Simulation summary

Calculations on CdGe2Na4Se6 (space group #5) with r²SCAN with spin–orbit coupling yield a valence spin splitting of 35 meV and a conduction spin splitting of 13 meV.
With r²SCAN, we obtain for AuGePr (space group #186) a field gradient Vzz (Ge) of -2.77 ×10²¹ V/m², a field gradient's asymmetry (Ge) of 0.00, a quadrupole coupling size (Ge) of 13.1 MHz and a highest NQR line (Ge) of 2.19 MHz.